Calculated properties

When a 2D form of BiSb₃Te₆ (in-plane ε_xx = ε_yy = +1%) is calculated with DFT (PBEsol), the energy relative to the unstrained cell is 1.332 meV/atom and the mean in-plane stress, positive in tension is 0.704 N/m.

We ran DFT-LDA on hcp Zn (space group P63/mmc) (+2.25% biaxial strain in the (11-20) plane) (remark: doubtful) and found that its energy relative to the unstrained cell is 8.402 meV/atom.

When hcp Li (shear strain of +5.4% between the [112̄0] and [11̄00] directions) is calculated with MEAM (force field), the energy relative to the unstrained cell is 0.842 meV/atom and the shear stress is 0.233 GPa.

We ran SevenNet-l3i5 (machine-learned potential) on In2PSb (space group P3m1) (+1% uniaxial strain along [0001]) and found that its energy relative to the unstrained cell is 0.654 meV/atom and its uniaxial stress, positive in tension is 0.665 GPa.

When CoNiTi₂O₆ (space group R3, #146) (+1.5% uniaxial deformation along [0001], cell otherwise fixed) is calculated with MACE-MPA-0 (machine-learned potential), the energy relative to the unstrained cell is 1.963 meV/atom and the uniaxial stress, positive in tension is 4.000 GPa.

When ordered Sn₀.₂Si₀.₈ (space group R3m, #160) (biaxially strained by +0.75% in the (0001) plane) is calculated with MACE-MPA-0 (machine-learned potential), the energy relative to the unstrained cell is 1.169 meV/atom and the mean in-plane stress, positive in tension is 1.067 GPa.

When ordered NiGe₀.₅Si₀.₅ (space group Pmn2₁, #31) (biaxially strained by +1% in the (001) plane) is calculated with SevenNet-l3i5 (machine-learned potential), the energy relative to the unstrained cell is 1.152 meV/atom and the mean in-plane stress, positive in tension is 1.452 GPa.

When TaNb3AsP3 (space group Cm) (+1% biaxial strain in the (001) plane) is calculated with DFT (PBEsol), the energy relative to the unstrained cell is 3.080 meV/atom and the mean in-plane stress, positive in tension is 3.216 GPa.

When Pb3ZrTi2O9 (space group Pmm2) (-4.5% biaxial strain in the (010) plane) is calculated with PET-OMat-S+D3(BJ) (machine-learned potential), the energy relative to the unstrained cell is 34.80 meV/atom and the mean in-plane stress, positive in tension is -10.33 GPa.

When Ti5CN4 (space group R-3m) (-2% biaxial strain in the (0001) plane) is calculated with PET-OMAD-S (machine-learned potential), the energy relative to the unstrained cell is 12.00 meV/atom and the mean in-plane stress, positive in tension is -10.29 GPa.

When α-V₂O₅ (space group Pmmn, #59) (biaxially strained by +1% in the (100) plane) is calculated with PET-OMat-S (machine-learned potential) (remark: doubtful: it relaxed to a cell whose proportions differ from the given one's by over 8%), the energy relative to the unstrained cell is 0.688 meV/atom and the mean in-plane stress, positive in tension is 0.767 GPa.

We ran PET-MAD-S 1.6 (machine-learned potential) on Li₅Sb (space group R32, #155) (under biaxial strain of +1.6% in the (0001) plane, other dimensions fixed) and found that its energy relative to the unstrained cell is 1.486 meV/atom and its mean in-plane stress, positive in tension is 0.789 GPa.

We ran MACE-MPA-0 (machine-learned potential) on Ti₃MoN₂ (space group Imm2, #44) (biaxially strained by -3% in the (100) plane) and found that its energy relative to the unstrained cell is 22.60 meV/atom and its mean in-plane stress, positive in tension is -10.33 GPa.

We ran PET-OMat-S (machine-learned potential) on γ-Y₂Si₂O₇ (biaxially strained by -0.75% in the (001) plane) and found that its energy relative to the unstrained cell is 1.026 meV/atom and its mean in-plane stress, positive in tension is -1.639 GPa.

When IrCoSi₂ (space group P2₁, #4) (biaxially strained by +0.5% in the (001) plane) is calculated with DFT (PBEsol), the energy relative to the unstrained cell is 0.569 meV/atom and the mean in-plane stress, positive in tension is 1.569 GPa.

We ran rigid-ion Morse (force field) on ordered Mg₀.₄Zn₀.₆O (space group Cm, #8) (shear strain of +4.5% between the [010] and [001] directions) and found that its energy relative to the unstrained cell is 2.233 meV/atom and its shear stress is 1.346 GPa.

When monoclinic ZrO₂ (biaxially strained by -1.5% in the (001) plane) is calculated with rigid-ion Morse (force field), the energy relative to the unstrained cell is 9.009 meV/atom and the mean in-plane stress, positive in tension is -7.910 GPa.

We ran PET-OMAD-S (machine-learned potential) on Mg₃Zn₃SSe₅ (space group Cm, #8) (biaxially strained by +0.75% in the (001) plane) and found that its energy relative to the unstrained cell is 0.845 meV/atom and its mean in-plane stress, positive in tension is 0.744 GPa.

We ran Stillinger-Weber (force field) on Cd3S2Se (space group P3m1) (+0.75% biaxial strain in the (0001) plane) and found that its energy relative to the unstrained cell is 1.168 meV/atom and its mean in-plane stress, positive in tension is 0.954 GPa.

We ran DFT (PBEsol) on CoNi4Si10 (space group I4/m) (+2% biaxial strain in the (001) plane) (remark: doubtful) and found that its energy relative to the unstrained cell is 5.953 meV/atom.

We ran PET-MAD-S 1.6 (machine-learned potential) on LaB₂ (space group P6/mmm, #191) (biaxially strained by +1.5% in the (112̄0) plane) and found that its energy relative to the unstrained cell is 5.019 meV/atom and its mean in-plane stress, positive in tension is 3.724 GPa.

When B2AsSb (space group R3m) (+1% uniaxial strain along [0001]) is calculated with optB88-vdW, the energy relative to the unstrained cell is 1.274 meV/atom and the uniaxial stress, positive in tension is 2.530 GPa.

We ran GFN1-xTB (tight binding) on ordered In₀.₃₇₅Ga₀.₃₇₅Al₀.₂₅N (space group Cm, #8) (biaxially strained by -1.5% in the (100) plane) and found that its energy relative to the unstrained cell is 3.498 meV/atom and its mean in-plane stress, positive in tension is -2.668 GPa.

We ran PET-MAD-S 1.6 (machine-learned potential) on ordered Cd₀.₅Zn₀.₅WO₄ (space group P2, #3) (+1.2% uniaxial deformation along [100]) and found that its energy relative to the unstrained cell is 0.687 meV/atom and its uniaxial stress, positive in tension is 1.594 GPa.

When Cd2Zn2Se3Te (space group Cm) (-3% biaxial strain in the (001) plane) is calculated with Stillinger-Weber (force field), the energy relative to the unstrained cell is 17.01 meV/atom and the mean in-plane stress, positive in tension is -3.538 GPa.

We ran PET-OMAD-S (machine-learned potential) on ordered Zr₀.₅Ti₀.₅O₂ (space group Cmmm, #65) (+0.75% uniaxial deformation along [010]) and found that its energy relative to the unstrained cell is 0.762 meV/atom and its uniaxial stress, positive in tension is 2.826 GPa.

We ran r²SCAN+rVV10 on TlBiMo₂O₆ (space group Pmm2, #25) (biaxially strained by +3% in the (100) plane) (remark: doubtful) and found that its energy relative to the unstrained cell is 22.67 meV/atom.

When LiMnO2 (space group Fddd) (-0.75% biaxial strain in the (001) plane) is calculated with SevenNet-0 (machine-learned potential), the energy relative to the unstrained cell is 0.699 meV/atom and the mean in-plane stress, positive in tension is -1.493 GPa.

When a sheet of MoSeTe (-2.4% biaxial strain in its plane) is calculated with DFT-LDA, the energy relative to the unstrained cell is 17.24 meV/atom and the mean in-plane stress, positive in tension is -3.540 N/m.

We ran PET-OMat-S (machine-learned potential) on VMnAs (space group P4/nmm, #129) (biaxially strained by +1.5% in the (100) plane) and found that its energy relative to the unstrained cell is 2.820 meV/atom and its mean in-plane stress, positive in tension is 2.065 GPa.

We ran PET-MAD-S 1.6 (machine-learned potential) on SiC₇ (space group P4̄3m, #215) (biaxially strained by -1% in the (001) plane) and found that its energy relative to the unstrained cell is 3.818 meV/atom and its mean in-plane stress, positive in tension is -8.969 GPa.

When ordered W₀.₂₅Mo₀.₇₅S₁.₅Te₀.₅ (space group Imm2, #44) (biaxially strained by -3% in the (010) plane) is calculated with r²SCAN+D3(BJ), the energy relative to the unstrained cell is 29.84 meV/atom and the mean in-plane stress, positive in tension is -8.199 GPa.